| Compound | System | Method | Remark | ΔΔE_TS (covered − clean, each vs. gas phase) [eV] |
|---|---|---|---|---|
| adsorbed SiH<sub>2</sub>Cl<sub>2</sub> → adsorbed SiH<sub>2</sub>Cl + adsorbed Cl on Ni/Si-terminated NiSi(111) bearing 1.9 Me-amd ligands per nm² | 1.54 nm² cell, Me-amd: N,N'-dimethylacetamidinate | rev-vdW-DF2 | this method missed its lab check on clean surfaces' barriers; the search may have missed a lower arrangement of the layer; getting through the layer probably has a higher barrier; an earlier saddle may be higher; the clean surface's cell may differ in width; the clean surface's value is doubtful; it binds differently on the clean surface; the top lies below the separated reactants or products | -0.55 |